orthorhombic SrCaSi(001)/trigonal SnS₂(0001) interface by r2SCAN+rVV10 → work of separation 1.63 J/m², shortest distance across 2.16 Å, interface dipole -2.68 eV
Ti₅Si₃/Si(111) by DFT (r2SCAN) → interface energy 1.16 J/m²